Task: estimate the TASK result for O vacancy near the amorphous Al2O3/amorphous InGa3Zn2O8 interface (1.9 Å into the amorphous Al2O3 from interface 1, at a site bonded to 2 Al + 1 Ga) (remark: one site in one model; a metastable level in HSE06; the same calculation in HSE06 missed its lab check).
Answer: thermodynamic charge-state transition energy (+1/0) measured from the valence band top of amorphous InGa3Zn2O8 2.34 eV

Q: What does HSE06 give for O vacancy near the amorphous HfO2/amorphous InGa3Zn2O8 interface (1.4 Å into the amorphous InGa3Zn2O8 from interface 1) (remark: one site in one model; a metastable level; the glass itself may hold the carrier; includes a wider rearrangement of the stack; this method missed its lab check)?
A: The thermodynamic charge-state transition energy (+1/0) measured from the valence band top of amorphous InGa3Zn2O8 is 2.10 eV.